Computed values

DFT (PBE) gives In2Ga2TeSe3 [Fmm2, orthorhombic] (remark: doubtful: it includes the strain energy of another functional's geometry) an excess enthalpy over a mechanical mixture of I4/mcm InGaSe2 and I4/mcm InGaTe2 of 8.843 meV/atom.